gaseous YCl2(NMe2), name: dichloro(dimethylamido)yttrium / ωB97X-D3(BJ) / Y-Cl distance (center to ligand) 2.470 Å / Y-N distance 2.091 Å / Cl-Y-Cl angle 128 degrees / Cl-Y-N angle 116 degrees
gas-phase YCl₃ + SiCl₃ → YCl₂ + SiCl₄ abstraction transition state, doublet pathway / ωB97X-D3(BJ) / Y-Cl distance (breaking bond) 2.68 Å / Y-Cl Mayer bond order (breaking bond) 0.47 / Si-Cl distance (forming bond) 2.30 Å / Si-Cl Mayer bond order (forming bond) 0.73